Computed values

| formula | system | theory | remark | result |
|---|---|---|---|---|
| thermal ALD of CoAl on Al/Co-terminated CoAl(110) from Co(iPr-amd)2, then Al(CH3CH(CH2)CH3)3 | doses: 10 Pa for 2 s then 100 Pa for 10 s, with 5 s purges, iPr-amd: N,N'-diisopropylacetamidinate | a mean-field microkinetic model on rev-vdW-DF2 (worse than guessing on published processes) | this model missed its lab check; the precursor already loosens a ligand as it lands; the model has no sink for the precursor's carbon, so any that stays limits growth; no growth of CoAl, with solid C favoured; that may be false, as this functional puts deposition too far uphill | net GPC (Al, 100 °C) 0.00 atoms/nm²; net GPC (Co, 100 °C) 0.00 atoms/nm²; net GPC (Al, 300 °C) 0.00 atoms/nm²; net GPC (Co, 300 °C) 0.00 atoms/nm²; net GPC (Al, 400 °C) 0.00 atoms/nm²; net GPC (Co, 400 °C) 0.00 atoms/nm² |
| thermal Al₃Ti ALD on Al-terminated Al₃Ti(110) with Ti(CH₃CH(CH₃)O)4 as the titanium precursor and AlH(CH₃)₂ as the subsequent co-reactant | doses: 10 Pa for 2 s then 100 Pa for 10 s, with 5 s purges | a mean-field microkinetic model on optB88-vdW//rev-vdW-DF2 (worse than guessing on published processes) | this model missed its lab check; the model has no sink for the precursor's carbon, so any that stays limits growth; saturation is unsure, as dense layers rebuild the surface; the cycles deposit an excess of the co-reactant's metal, with solid Al2O3 favoured; the co-reactant alone keeps depositing its own metal | net GPC (Al, 400 °C) 590000 atoms/nm²; net GPC (Ti, 400 °C) 0.00 atoms/nm² |
| thermal AB-cycle ALD of Al₃Sc (A = ScBr₃, B = Al(C₂H₅)₃) on Al/Sc-terminated Al₃Sc(111) | doses: 10 Pa for 2 s then 100 Pa for 10 s, with 5 s purges | a mean-field microkinetic model on rev-vdW-DF2 (worse than guessing on published processes) | this model missed its lab check; the cycles deposit an excess of the co-reactant's metal, with solid C favoured; the co-reactant alone keeps depositing its own metal | net GPC (Al, 400 °C) 8.8 atoms/nm²; net GPC (Sc, 400 °C) 0.00 atoms/nm² |
| thermal ALD of RuAl on Al-terminated RuAl(100) from Ru(chd)(CO)3, then Al(CH3CH(CH2)CH3)3 | doses: 10 Pa for 2 s then 100 Pa for 10 s, with 5 s purges, chd: 1,3-cyclohexadiene | a mean-field microkinetic model on RPBE//rev-vdW-DF2 (worse than guessing on published processes) | this model missed its lab check; growth from the precursor alone may be false; the model has no sink for the precursor's carbon, so any that stays limits growth; no growth of RuAl; that may be false, as this functional puts deposition too far uphill | net GPC (Al, 100 °C) 0.00 atoms/nm²; net GPC (Ru, 100 °C) 0.00 atoms/nm²; net GPC (Al, 200 °C) 0.00 atoms/nm²; net GPC (Ru, 200 °C) 0.00 atoms/nm²; net GPC (Al, 300 °C) 0.00 atoms/nm²; net GPC (Ru, 300 °C) 0.00 atoms/nm² |
| thermal ALD of RhAl on Al/Rh-terminated RhAl(110) from RhCp(CO)2, then Al(CH3)3, then H2 | doses: 10 Pa for 2 s then 100 Pa for 10 s then 100 Pa for 10 s, with 5 s purges | a mean-field microkinetic model on r²SCAN+rVV10//rev-vdW-DF2 (worse than guessing on published processes) | this model missed its lab check; the model has no sink for the precursor's carbon, so any that stays limits growth; self-limited growth | net GPC (Al, 300 °C) 6.9 atoms/nm²; net GPC (Rh, 300 °C) 6.8 atoms/nm² |